At the r²SCAN molecular dynamics level, one impact of a neutral 25 eV Br atom on Si(100)-(2×1):Br with one Br per dimer Si atom (impinging along the normal, aimed 0.1 Å from the highest Si, with the line 0.77 Å from an Br atom 2.1 Å over the top and 0.10 Å from an Si atom in the top level, surface at 0 K, depths below the host's highest atom (above it negative)) (remark: one trajectory, not a mean) shows a depth of the projectile (at 47.8 fs) of -3.04 Å, a depth of the projectile (at 63.9 fs) of -2.70 Å, a depth of the projectile (at 160.2 fs) of -1.33 Å, a depth of the projectile (at 285.5 fs) of -1.53 Å, a depth of the projectile (at 369.5 fs) of -2.58 Å and a depth of the projectile (at 495.2 fs) of -2.56 Å. According to HSE06, an added F atom (bonded to 2 Al at 1.78 to 2.00 Å with an angle of 110°; 1.4 Å into the amorphous Al2O3 from the interface) at a regular As-As bond with added F (charge -1; 0.2 Å into the In0.5Ga0.5As from the interface) in a stack of Al2O3 on As-terminated In0.5Ga0.5As(001) (remark: one small model of the interface; the alloy is an ordered stand-in; the passivant doesn't stay bonded at the defect) has an intrinsic-atomic-orbital (IAO) charge of F (ground state) of -0.51 e. According to ωB97X-D3(BJ), the gas-phase protolysis Si(CH3)(N(CH3)2)(OCH3)2 + CH3OH → Si(N(CH3)2)(OCH3)3 + CH4 has a Si-O distance (new bond in the first product) of 1.63 Å, a Si-O Mayer bond order (new bond in the first product) of 1.21, a Hirshfeld charge on the Si in the first product of 0.53 e, a H-C distance (new bond in the second product) of 1.10 Å and a H-C Mayer bond order (new bond in the second product) of 1.00. According to harmonic transition-state theory on optB88-vdW//rev-vdW-DF2, the Langmuir–Hinshelwood step RuCl2(CO)3* + Al* → RuCl(CO)3* + AlCl* on Al-precovered (14.9 Al per nm²), Al-terminated RuAl(100) (slab cell with a surface area of 1.61 nm²) (remark: the same calculation in rev-vdW-DF2 missed its lab check on clean surfaces' barriers; the surface itself rearranges; it may split as it lands; the layer is metastable; no saddle was found on the path; may be too fast, as any rise to the separated fragments isn't counted) has a log10 of the forward rate constant in s⁻¹ (200 °C, per site at unit coverages) of 10.4, a log10 of the forward rate constant in s⁻¹ (300 °C, per site at unit coverages) of 10.9 and a log10 of the forward rate constant in s⁻¹ (400 °C, per site at unit coverages) of 11.3.